crystal, system, method, remark, result
reaction Ru(tmm)(CO)3* → Ru(CH2C(CH)CH2)(CO)3* + H* on Al-terminated RuAl(100) precovered with 14.9 Al per nm², "1.61 nm² cell, tmm: trimethylenemethane", harmonic transition-state theory on optB88-vdW//rev-vdW-DF2, "the same calculation in rev-vdW-DF2 missed its lab check on clean surfaces' barriers; the surface itself rearranges; an adsorbed state may be short-lived; the layer is metastable; a lower path, on which other bonds change too, may exist; may be too fast, as any rise to the separated fragments isn't counted", log10 of the forward rate constant in s⁻¹ (200 °C) -6.7; log10 of the forward rate constant in s⁻¹ (300 °C) -2.6; log10 of the forward rate constant in s⁻¹ (400 °C) 0.2
the reaction CoH(PF3)4* → CoH(PF3)3* + PF3* on Si-terminated CoSi2(111) precovered with 16.1 Si per nm², 1.49 nm² cell, harmonic transition-state theory on RPBE//rev-vdW-DF2, "the barrier may be too high, as the path starts above the reactants' lowest state; the saddle is mainly another motion than the bond's breaking; may be too fast, as any rise to the separated fragments isn't counted; the reactant is unbound in this method, so this means little", log10 of the forward rate constant in s⁻¹ (200 °C) -5.3; log10 of the forward rate constant in s⁻¹ (300 °C) -2.4; log10 of the forward rate constant in s⁻¹ (400 °C) -0.3
reaction Ni(CH2CHCH2)(Cp)* + H* → Ni(Cp)* + CH3CHCH2* on Ni/Si-terminated NiSi(111) precovered with 2.6 H per nm², A = 1.16 nm², harmonic transition-state theory on optB88-vdW//rev-vdW-DF2, "the same calculation in rev-vdW-DF2 missed its lab check on clean surfaces' barriers; the layer rearranges into a higher form than its reference, and a lower one may exist; the path may rise further; only an estimate, as no saddle converged; may be too fast, as any rise to the separated fragments isn't counted", "log10 of the forward rate constant in s⁻¹ (200 °C, per site at unit coverages) 6.1; log10 of the forward rate constant in s⁻¹ (300 °C, per site at unit coverages) 7.2; log10 of the forward rate constant in s⁻¹ (400 °C, per site at unit coverages) 7.9"
reaction cyclo[CH(Si)CHCHCHCH]* → (Cp)* + Si* on Si-terminated Mo5Si3(110), -, harmonic transition-state theory on r²SCAN+rVV10//rev-vdW-DF2, the same calculation in rev-vdW-DF2 missed its lab check on barriers, "log10 of the forward rate constant in s⁻¹ (200 °C) 3.7; log10 of the forward rate constant in s⁻¹ (300 °C) 5.4; log10 of the forward rate constant in s⁻¹ (400 °C) 6.6; log10 of the backward rate constant in s⁻¹ (300 °C, per site at unit coverages) 9.3"
reaction NH3* + O* → NH2* + OH* on Ir(111) precovered with 9.7 O per nm², A = 1.03 nm², harmonic transition-state theory on RPBE//rev-vdW-DF2, "the layer rearranges into a higher form than its reference, and a lower one may exist; the search may have missed a lower arrangement of the layer", "log10 of the forward rate constant in s⁻¹ (200 °C, per site at unit coverages) 8.0; log10 of the forward rate constant in s⁻¹ (300 °C, per site at unit coverages) 9.0; log10 of the forward rate constant in s⁻¹ (400 °C, per site at unit coverages) 9.7; log10 of the backward rate constant in s⁻¹ (300 °C, per site at unit coverages) 13.1"
reaction TiCpCl3* → TiCpCl2* + Cl* on Al-terminated Al3Ti(110) precovered with 5.0 C2H5 per nm², A = 1.4 nm², harmonic transition-state theory on r²SCAN+rVV10//rev-vdW-DF2, "the same calculation in rev-vdW-DF2 missed its lab check on clean surfaces' barriers; the program warned about an electronic state; the layer rearranges into a higher form than its reference, and a lower one may exist; may be too fast, as any rise to the separated fragments isn't counted", "log10 of the forward rate constant in s⁻¹ (200 °C) 7.7; log10 of the forward rate constant in s⁻¹ (300 °C) 8.6; log10 of the forward rate constant in s⁻¹ (400 °C) 9.2; log10 of the reaction probability per collision from the gas (300 °C, if the layer doesn't block it) -4.7"
SiH3Br* ⟶ SiH2Br* + H* on the Si-terminated ZrSi2(021) surface (c < a < b), -, harmonic transition-state theory on optB88-vdW//rev-vdW-DF2, the same calculation in rev-vdW-DF2 missed its lab check on barriers, "log10 of the forward rate constant in s⁻¹ (200 °C) 10.4; log10 of the forward rate constant in s⁻¹ (300 °C) 10.8; log10 of the forward rate constant in s⁻¹ (400 °C) 11.0; log10 of the backward rate constant in s⁻¹ (300 °C, per site at unit coverages) 0.9; log10 of the reaction probability per collision from the gas (300 °C) -0.9"
surface step HfNF2* + H* → HfNF* + HF* on the Hf/N-terminated (100) face of HfN, -, harmonic transition-state theory on rev-vdW-DF2, "this method missed its lab check on barriers; freeing the products takes more than this barrier; the path's real top is probably higher; a lower minimum lies just before the saddle; only an estimate, as no saddle converged; a reactant or product has no intact minimum", "log10 of the forward rate constant in s⁻¹ (200 °C, per site at unit coverages) -14.5; log10 of the forward rate constant in s⁻¹ (300 °C, per site at unit coverages) -9.6; log10 of the forward rate constant in s⁻¹ (400 °C, per site at unit coverages) -6.1"
reaction Mo(C6H6)(CO)3* + O* → Mo(cyclo[CCHCHCHCHCH])(CO)3* + OH* on Mo(110) precovered with 9.1 O per nm², A = 1.75 nm², harmonic transition-state theory on optB88-vdW//rev-vdW-DF2, "the same calculation in rev-vdW-DF2 missed its lab check on clean surfaces' barriers; the barrier may be far too high, as the path may not begin at the reactant's lowest pose; may be too fast, as any rise to the separated fragments isn't counted", "log10 of the forward rate constant in s⁻¹ (200 °C, per site at unit coverages) -16.1; log10 of the forward rate constant in s⁻¹ (300 °C, per site at unit coverages) -10.8; log10 of the forward rate constant in s⁻¹ (400 °C, per site at unit coverages) -7.2"
the reaction Ti(N(CH3)2)3* → Ti(N(CH3)2)2* + N(CH3)2* on Si/Ti-terminated C54-TiSi2(131) (axes a < b < c), -, harmonic transition-state theory on r²SCAN+rVV10//rev-vdW-DF2, the same calculation in rev-vdW-DF2 missed its lab check on barriers, "log10 of the forward rate constant in s⁻¹ (200 °C) -0.2; log10 of the forward rate constant in s⁻¹ (300 °C) 2.0; log10 of the forward rate constant in s⁻¹ (400 °C) 3.6; log10 of the backward rate constant in s⁻¹ (300 °C, per site at unit coverages) -0.9"
"surface reaction CHCHCC_ads → C2H2_ads + C2_ads on Ni2Al3(10-11), Al termination", -, harmonic transition-state theory on optB88-vdW//rev-vdW-DF2, the same calculation in rev-vdW-DF2 missed its lab check on barriers, "log10 of the forward rate constant in s⁻¹ (200 °C) 1.1; log10 of the forward rate constant in s⁻¹ (300 °C) 3.3; log10 of the forward rate constant in s⁻¹ (400 °C) 4.8; log10 of the backward rate constant in s⁻¹ (300 °C, per site at unit coverages) 3.7"
elementary step AlH(CH3)2* → AlH(CH3)* + CH3* on the Al/Ni termination of NiAl(110) in the presence of 22.4 preadsorbed Ni atoms/nm², A = 0.94 nm², harmonic transition-state theory on r²SCAN+rVV10//rev-vdW-DF2, "the same calculation in rev-vdW-DF2 missed its lab check on clean surfaces' barriers; the surface itself rearranges; may include the slab's own magnetism; the program warned about an electronic state; the layer rearranges into a higher form than its reference, and a lower one may exist; an adsorbed state may be short-lived; it may split as it lands", log10 of the forward rate constant in s⁻¹ (200 °C) 9.7; log10 of the forward rate constant in s⁻¹ (300 °C) 10.3; log10 of the forward rate constant in s⁻¹ (400 °C) 10.7
CCHCHCHC* → CCHCHCC* + H* on Al-precovered Al/Co-terminated CoAl(110) (13.2 Al/nm²), A = 0.91 nm², harmonic transition-state theory on r²SCAN+rVV10//rev-vdW-DF2, the same calculation in rev-vdW-DF2 missed its lab check on clean surfaces' barriers; the surface itself rearranges; the slab's lower magnetic state isn't used, "log10 of the forward rate constant in s⁻¹ (200 °C) -0.1; log10 of the forward rate constant in s⁻¹ (300 °C) 2.3; log10 of the forward rate constant in s⁻¹ (400 °C) 3.9; log10 of the backward rate constant in s⁻¹ (300 °C, per site at unit coverages) 2.7"
the reaction Mo(NH3)I3* → Mo(NH2)I3* + H* on Mo/N-terminated β-Mo2N(001), -, harmonic transition-state theory on rev-vdW-DF2, "this method missed its lab check on barriers; close to its periodic image, so may depend on the cell's size; only an estimate, as no saddle converged", log10 of the forward rate constant in s⁻¹ (200 °C) 8.9; log10 of the forward rate constant in s⁻¹ (300 °C) 9.5; log10 of the forward rate constant in s⁻¹ (400 °C) 10.0
the reaction SiCl3CH3* → CH3* + SiCl3* on Mo/Si-terminated tetragonal MoSi2(110), -, harmonic transition-state theory on rev-vdW-DF2, this method missed its lab check on barriers; DFT didn't follow the whole path, "log10 of the forward rate constant in s⁻¹ (200 °C) -3.3; log10 of the forward rate constant in s⁻¹ (300 °C) -0.4; log10 of the forward rate constant in s⁻¹ (400 °C) 1.6; log10 of the backward rate constant in s⁻¹ (300 °C, per site at unit coverages) 3.9; log10 of the reaction probability per collision from the gas (300 °C) -2.7"
the reaction Ru(cod)(CO)3* → Ru(cod)(CO)2* + CO* on Ru(0001) precovered with 7.5 O per nm², "1.59 nm² cell, cod: 1,5-cyclooctadiene", harmonic transition-state theory on RPBE//rev-vdW-DF2, "a ligand is bound by another atom than usual; the barrier may be far too high, as the path may not begin at the reactant's lowest pose; may be too fast, as any rise to the separated fragments isn't counted", log10 of the forward rate constant in s⁻¹ (200 °C) 9.3; log10 of the forward rate constant in s⁻¹ (300 °C) 10.0; log10 of the forward rate constant in s⁻¹ (400 °C) 10.5
dissociation of adsorbed TaF5 into TaF4* and F* on Al-terminated Al3Ta(110) bearing 5.0 C2H5 per nm², A = 1.4 nm², harmonic transition-state theory on r²SCAN+rVV10//rev-vdW-DF2, "the same calculation in rev-vdW-DF2 missed its lab check on clean surfaces' barriers; the layer rearranges into a higher form than its reference, and a lower one may exist; may be too fast, as any rise to the separated fragments isn't counted", "log10 of the forward rate constant in s⁻¹ (200 °C) 10.4; log10 of the forward rate constant in s⁻¹ (300 °C) 10.8; log10 of the forward rate constant in s⁻¹ (400 °C) 11.0; log10 of the reaction probability per collision from the gas (300 °C, if the layer doesn't block it) 0.0"
reaction Al(iPr-amd)Cl2* → AlCl2* + iPr-amd* on Al/Cu-terminated θ-CuAl2(101), "iPr-amd: N,N'-diisopropylacetamidinate", harmonic transition-state theory on r²SCAN+rVV10//rev-vdW-DF2, the same calculation in rev-vdW-DF2 missed its lab check on barriers, "log10 of the forward rate constant in s⁻¹ (200 °C) 1.5; log10 of the forward rate constant in s⁻¹ (300 °C) 3.5; log10 of the forward rate constant in s⁻¹ (400 °C) 4.8; log10 of the backward rate constant in s⁻¹ (300 °C, per site at unit coverages) 4.2; log10 of the reaction probability per collision from the gas (300 °C) -4.8"
the reaction SiH3CH3* → CH3* + SiH3* on Co/Si-terminated CoSi(100) precovered with 20.5 Co per nm², 1.17 nm² cell, harmonic transition-state theory on RPBE//rev-vdW-DF2, "a pose with a barely broken bond is lower; an adsorbed state may be short-lived; it may split as it lands; the path may rise further; only an estimate, as no saddle converged; further bonds break past the saddle", log10 of the forward rate constant in s⁻¹ (200 °C) 8.5; log10 of the forward rate constant in s⁻¹ (300 °C) 9.2; log10 of the forward rate constant in s⁻¹ (400 °C) 9.6
the reaction Rh(MeCp)* → Rh(cyclo[C(CH2)CHCHCHCH])* + H* on Rh(100), -, harmonic transition-state theory on RPBE//rev-vdW-DF2, "a ligand is bound by another atom than usual; an adsorbate's ring lies on the surface, and has nearly left its metal; the barrier may be too low, as DFT didn't follow the whole path", log10 of the forward rate constant in s⁻¹ (200 °C) 8.4; log10 of the forward rate constant in s⁻¹ (300 °C) 9.2; log10 of the forward rate constant in s⁻¹ (400 °C) 9.8
"SiH3Cl* dissociation to SiH2Cl* + H* over Si-precovered, Si-terminated NbSi2(10-12) (13.7 adatoms/nm²)", A = 1.53 nm², harmonic transition-state theory on r²SCAN+rVV10//rev-vdW-DF2, the same calculation in rev-vdW-DF2 missed its lab check on clean surfaces' barriers; the layer has a lower arrangement that the search missed, log10 of the forward rate constant in s⁻¹ (200 °C) 6.8; log10 of the forward rate constant in s⁻¹ (300 °C) 7.6; log10 of the forward rate constant in s⁻¹ (400 °C) 8.1; log10 of the reaction probability per collision from the gas (300 °C) -4.3
surface reaction SiHCl3(a) → SiHCl2(a) + Cl(a) on the Si termination of tetragonal WSi2(112) in the presence of 8.0 preadsorbed Cl atoms per nm², A = 1.24 nm², harmonic transition-state theory on RPBE//rev-vdW-DF2, "the surface itself rearranges; the layer rearranges into a lower form than its reference; the layer has a lower arrangement that the search missed; counts from the reactant's rearranged layer; the top may be too high, as its layer is in a higher form than the reactant's; may include a further rebuilding of the surface; the reactant is unbound in this method, so this means little", log10 of the forward rate constant in s⁻¹ (200 °C) -39.3; log10 of the forward rate constant in s⁻¹ (300 °C) -30.3; log10 of the forward rate constant in s⁻¹ (400 °C) -24.1
reaction MoO2* → MoO* + O* on Si-terminated Mo3Si(110) precovered with 11.8 O per nm², A = 1.35 nm², harmonic transition-state theory on rev-vdW-DF2, "this method missed its lab check on clean surfaces' barriers; the surface itself rearranges; the layer rearranges into a higher form than its reference, and a lower one may exist; the layer has a lower arrangement that the search missed", log10 of the forward rate constant in s⁻¹ (200 °C) -1.5; log10 of the forward rate constant in s⁻¹ (300 °C) 1.0; log10 of the forward rate constant in s⁻¹ (400 °C) 2.8
dissociation of adsorbed ScCl3 into adsorbed ScCl2 and Cl on C2H5-precovered Al/Sc-terminated Al3Sc(111) (5.2 C2H5/nm²), A = 1.16 nm², harmonic transition-state theory on r²SCAN+rVV10//rev-vdW-DF2, "the same calculation in rev-vdW-DF2 missed its lab check on clean surfaces' barriers; the saddle has no imaginary mode on a rigid slab; the layer rearranges into a higher form than its reference, and a lower one may exist; getting through the layer probably has a higher barrier; may be too fast, as any rise to the separated fragments isn't counted", "log10 of the forward rate constant in s⁻¹ (200 °C) 5.6; log10 of the forward rate constant in s⁻¹ (300 °C) 6.6; log10 of the forward rate constant in s⁻¹ (400 °C) 7.3; log10 of the reaction probability per collision from the gas (300 °C, if the layer doesn't block it) 0.0"